Simulation summary

When the reaction Ru(EtCp)* + H2 → RuH(EtCp)* + H* (with that H on an atom that held the fragment) on β-Si3N4(0001) with 6.0 OH and 6.0 NH per nm², carrying the product of O-H* + Ru(EtCp)(NC4H4) → O-Ru(EtCp)* + pyrrole (1.50 nm² cell) is calculated with HSE06-D3(BJ)//r²SCAN+rVV10 (remark: not checked against measurements; the slab has a lower form), the activation barrier (from the adsorbed state) is 1.08 eV, the transition-state energy (relative to the separated reactants) is 0.45 eV and the reaction energy (from the separated reactants to the adsorbed products) is -0.23 eV.